Computed values

Heusler Pd2TiSn (space group Fm-3m) was studied in DFT-PBEsol, where its magnetic moment per atom equals 0.0 Bohr magnetons per atom.